First-principles data

- the reaction AlH2* + CuCl* → AlH2Cl* + Cu* on Cu(111): rev-vdW-DF2 (remark: the saddle is only one stage's, and another may be higher; DFT didn't follow the whole path) r(Cu···Cl) of the scissile bond in the transition structure 2.09 Å, d(Al–Cl) at the transition state for the incipient bond 3.96 Å, magnitude of the TS imaginary frequency with the slab atoms held fixed 34 cm⁻¹, net atomic Bader charges summed over the adsorbate in the transition state 0.26 e, zero-point energy correction to the forward activation energy 0.00 eV
- reaction CuCl* + Al* → AlCl* + Cu* on Al-terminated θ-CuAl2(001): rev-vdW-DF2 (remark: the saddle is only one stage's, and another may be higher; DFT didn't follow the whole path) r(Cu···Cl) of the scissile bond in the transition structure 3.22 Å, d(Cl–Al) at the transition state for the incipient bond 2.20 Å, magnitude of the TS imaginary frequency with the slab atoms held fixed 39 cm⁻¹, net atomic Bader charges summed over the adsorbate in the transition state -0.85 e, zero-point energy correction to the forward activation energy -0.01 eV